First-principles data

formula & space group & system & method & remark & ²⁹Si principal hyperfine coupling constant (smallest in magnitude) [MHz] & median-magnitude eigenvalue of A(²⁹Si) [MHz] & ²⁹Si A-tensor eigenvalue of greatest magnitude [MHz] \\
\hline
4H-silicon carbide & P6$_3$mc, #186 & substitutional Nb impurity at the Si site (Nb$_{\mathrm{Si}}$), 4H polytype, charge -1, spin 1, on the quasi-cubic site of Si, about C3v symmetry, nucleus: Si with 4 C at 1.84 to 1.92 Å, 2.9 Å from the atom with the most spin, mean of 3 alike & HSE06 & the isotropic part lacks core polarization & -25.4 & -25.5 & -27.0 \\
zircon-type ZrSiO$_4$ & - & La–Y complex (La$_{\mathrm{Zr}}$–Y$_{\mathrm{Zr}}$), charge 0, spin 1, about C1 symmetry, nucleus: Si with 4 O at 1.60 to 1.62 Å, 6.5 Å from the atom with the most spin & HSE06 & the defect's images may have set the spin's place; the isotropic part lacks core polarization & 15.4 & 15.7 & 16.0 \\
diamond cubic Si & Fd-3m & Bi on Si's site next to interstitial Si, charge 0, spin 1/2, about Cs symmetry, nucleus: Si with 4 Si at 2.29 to 2.36 Å, 3.69 Å from the atom with the most spin, mean of 2 alike & HSE06 & the isotropic part lacks core polarization & -32.2 & -32.9 & -37.4 \\